scalar-relativistic ωB97M-V predicts that an isolated pair of neutral Ne and Co atoms (lowest electronic state found, relative to the separate atoms) (remark: not checked against measurements) has an interatomic potential energy U(r) at r = 1 Å of 43.02 eV, an interatomic potential energy U(r) at r = 1.1 Å of 26.64 eV, an interatomic potential energy U(r) at r = 1.2 Å of 16.44 eV, an interatomic potential energy U(r) at r = 1.3 Å of 10.18 eV, an interatomic potential energy U(r) at r = 1.4 Å of 6.469 eV and an interatomic potential energy U(r) at r = 1.5 Å of 4.261 eV.

scalar-relativistic MP2 gives a free pair of neutral antimony and platinum atoms (lowest electronic state found, relative to the separated-atom limit) (remark: not checked against measurements) an interatomic potential energy U(r) at r = 0.9 Å of 509.0 eV, an interatomic potential energy U(r) at r = 1 Å of 322.8 eV and an interatomic potential energy U(r) at r = 1.1 Å of 207.2 eV.

scalar-relativistic ωB97M-V predicts that a free pair of neutral cobalt and bromine atoms (lowest electronic state found, relative to the separated-atom limit) (remark: not checked against measurements) has an interatomic potential energy U(r) at r = 0.25 Å of 9717.6 eV, an interatomic potential energy U(r) at r = 0.3 Å of 6407.0 eV, an interatomic potential energy U(r) at r = 0.35 Å of 4283.0 eV, an interatomic potential energy U(r) at r = 0.4 Å of 2916.2 eV, an interatomic potential energy U(r) at r = 0.45 Å of 2065.0 eV and an interatomic potential energy U(r) at r = 0.5 Å of 1512.3 eV.

scalar-relativistic CCSD(T) predicts that a free pair of neutral lithium and arsenic atoms (lowest electronic state found, relative to the separated-atom limit) (remark: not checked against measurements) has an interatomic potential energy U(r) at r = 0.8 Å of 49.77 eV, an interatomic potential energy U(r) at r = 0.9 Å of 31.92 eV, an interatomic potential energy U(r) at r = 1 Å of 21.29 eV, an interatomic potential energy U(r) at r = 1.1 Å of 14.64 eV, an interatomic potential energy U(r) at r = 1.2 Å of 10.25 eV and an interatomic potential energy U(r) at r = 1.3 Å of 7.234 eV.

scalar-relativistic MP2 predicts that an isolated pair of neutral Ga and Cd atoms (lowest electronic state found, relative to the separate atoms) (remark: not checked against measurements) has an interatomic potential energy U(r) at r = 0.8 Å of 427.9 eV, an interatomic potential energy U(r) at r = 0.9 Å of 271.4 eV, an interatomic potential energy U(r) at r = 1 Å of 171.5 eV, an interatomic potential energy U(r) at r = 1.1 Å of 107.0 eV, an interatomic potential energy U(r) at r = 1.2 Å of 67.35 eV and an interatomic potential energy U(r) at r = 1.3 Å of 43.05 eV.

scalar-relativistic CCSD(T) predicts that a free pair of neutral helium and rubidium atoms (lowest electronic state found, relative to the separated-atom limit) (remark: not checked against measurements) has an interatomic potential energy U(r) at r = 0.7 Å of 76.99 eV, an interatomic potential energy U(r) at r = 0.8 Å of 51.42 eV, an interatomic potential energy U(r) at r = 0.9 Å of 35.95 eV, an interatomic potential energy U(r) at r = 1 Å of 25.82 eV, an interatomic potential energy U(r) at r = 1.1 Å of 18.72 eV and an interatomic potential energy U(r) at r = 1.2 Å of 13.56 eV.

scalar-relativistic LDA gives an isolated pair of neutral He and O atoms (lowest electronic state found, relative to the separate atoms) (remark: not checked against measurements) an interatomic potential energy U(r) at r = 0.6 Å of 15.96 eV, an interatomic potential energy U(r) at r = 0.7 Å of 7.381 eV, an interatomic potential energy U(r) at r = 0.8 Å of 3.610 eV, an interatomic potential energy U(r) at r = 0.9 Å of 2.034 eV, an interatomic potential energy U(r) at r = 1 Å of 1.448 eV and an interatomic potential energy U(r) at r = 1.1 Å of 1.309 eV.

scalar-relativistic r2SCAN gives a free pair of neutral oxygen and potassium atoms (lowest electronic state found, relative to the separated-atom limit) (remark: not checked against measurements) an interatomic potential energy U(r) at r = 0.1 Å of 11203.5 eV, an interatomic potential energy U(r) at r = 0.125 Å of 7867.0 eV, an interatomic potential energy U(r) at r = 0.15 Å of 5805.0 eV, an interatomic potential energy U(r) at r = 0.2 Å of 3429.2 eV, an interatomic potential energy U(r) at r = 0.25 Å of 2158.5 eV and an interatomic potential energy U(r) at r = 0.3 Å of 1431.5 eV.